crystal & space group & system & functional & result \\
\hline
ordered Al0.25Ga0.75P & P-43m, cubic & - & PET-OMAD-S (machine-learned potential) & lowest optical-branch frequency at the BZ center (negative for an imaginary mode) 92.57 1/cm \\
Sc2In3Al2N7 & R3m, rhombohedral & ε_[0001] = +0.5%, uniaxial & r2SCAN meta-GGA & volume 11.1 Å^3/atom \\
thallium(I) iodide (TlI) & - & isolated sheet & DFT-LDA & lowest optical-branch frequency at the BZ center (negative for an imaginary mode) 20.39 1/cm \\
ordered Ge0.5Si0.5O2 & P21, monoclinic & - & MACE-MPA-0+D3(BJ) (machine-learned potential) & volume 14.5 Å^3/atom \\